Simulation summary

| Crystal | Symmetry | Functional | Atomic volume [Å³/atom] |
|---|---|---|---|
| triclinic Lu4FeVO10 | P1 | r²SCAN+U | 12.1 |